Calculated properties

According to PET-OMat-S (machine-learned potential), Y2Co3RuP4 (space group #21) has a transverse sound velocity v_t of the polycrystalline aggregate of 3.702 km/s and an elastic Debye temperature θ_D of 504.3 K.